{"compound": "Ag2ZnAl", "space_group": "Cm", "method": "r²SCAN", "closest Ag–Al contact distance [Å]": 2.77, "closest Ag–Zn contact distance [Å]": 2.77}
{"compound": "Sc2Rh", "space_group": "I4/mcm", "method": "r²SCAN", "wavelength of the reflectance dip [nm]": 430, "reflectance at the dip minimum [%]": 39}
{"compound": "BaBiRuO6", "space_group": "P312", "method": "r²SCAN", "pressure coefficient of the band gap dE_g/dP [meV/GPa]": 2.0, "theoretical dE_g/d ln V [eV]": -0.16, "theoretical change in the smallest direct energy gap per unit volumetric strain [eV]": -0.21, "logarithmic volume derivative of the magnetic moment": 0.02, "bulk modulus [GPa]": 79.1}
{"compound": "La2IrAg", "space_group": "P21/m", "method": "r²SCAN", "ρλ along the worst axis [×10⁻¹⁶ Ω m²]": 24.4}
{"compound": "K3NpCl6", "space_group": "P2_1/c", "method": "r2SCAN+rVV10", "neptunium site moment [μ_B]": 3.68}
{"compound": "BaZnP", "space_group": "C2/m", "method": "r2SCAN+rVV10", "reflectance at a wavelength of 450 nm [%]": 36, "reflectance at a wavelength of 550 nm [%]": 34, "reflectance at a wavelength of 633 nm [%]": 33, "reflectance at a wavelength of 650 nm [%]": 32}
{"compound": "Ba3La2UP6", "space_group": "C2/m", "method": "r2SCAN+rVV10", "ΔH_f [eV atom⁻¹]": -1.4}
{"compound": "C11H16O2", "space_group": "P2_1", "method": "r2SCAN+rVV10", "electron effective mass m_n* (density of states) [m_e]": 12, "N_c at 300 K [per cm³]": 1.1e+21, "energy separation to the next conduction band [eV]": 0.00, "valence-band hole effective mass [m_e]": 18, "m_dh* [m_e]": 10, "300 K effective density of valence-band states N_V [per cm³]": 8.3e+20}
{"compound": "Ca3Co4Si4", "space_group": "I-43m", "method": "r²SCAN", "σ_abs/V for a small spherical nanoparticle in water at λ = 400–700 nm [μm²/μm³]": 16, "σ_abs/V for a small spherical nanoparticle in water at λ = 700–1350 nm [μm²/μm³]": 7.4}
{"compound": "GdRu3B2", "space_group": "P6/mmm", "method": "r²SCAN", "density of states at the Fermi level [per eV per atom]": 0.62}
{"compound": "AgCoF3", "space_group": "C2/m", "method": "r2SCAN+U", "stiffness coefficient c46 [GPa]": 4.0}
{"compound": "RaCo(SO4)2", "space_group": "P-1", "method": "r2SCAN+U", "modulus of the Co atomic spin moment with SO coupling [μ_B]": 2.63}